{"formula": "NiAl (nickel monoaluminide)", "sg": "#156", "xc": "DFT-r2SCAN", "density of electronic states g(E) within roughly 0.4 eV on either side of the Fermi level [states/eV per atom]": 0.626}